According to PBEsol, In<sub>3</sub>Al<sub>3</sub>As<sub>2</sub>Sb<sub>4</sub> in P3m1 (on the lattice of Ga3Al3As2Sb4) has a c<sub>44</sub> of 17.73 GPa, a ν<sub>VRH</sub> of 0.370, a polycrystalline longitudinal sound velocity of 4.477 km s⁻¹, a polycrystalline transverse sound velocity of 2.035 km s⁻¹ and an elastic-constant Debye temperature T<sub>D</sub> of 227.7 K.

According to MACE-MPA-0+D3(BJ) (machine-learned potential), NaCaSbCl<sub>6</sub> in P312 has a c<sub>44</sub> of 10.57 GPa, a ν<sub>VRH</sub> of 0.295, a polycrystalline longitudinal sound velocity of 3.575 km s⁻¹, a polycrystalline transverse sound velocity of 1.926 km s⁻¹ and an elastic-constant Debye temperature T<sub>D</sub> of 211.9 K.